Simulation summary

PBE gives high-temperature clinoenstatite (magnesium metasilicate) in C2/c, no. 15 (ε_[100] = -0.5%, uniaxial) a static dielectric constant of 6.9. When unstrained MgSiO3 (enstatite, Pbca) is measured, the static permittivity is 8 (typical rounded value, at MHz to GHz).